Calculated properties

PBE+D2 predicts that monoclinic Li₄H₈O₄Br₃Cl (space group Pm) (remark: doubtful: it includes the strain energy of another functional's geometry) has an energy of mixing from LiH2OCl and LiH2OBr in the Cmcm structure of 2.063 meV/atom.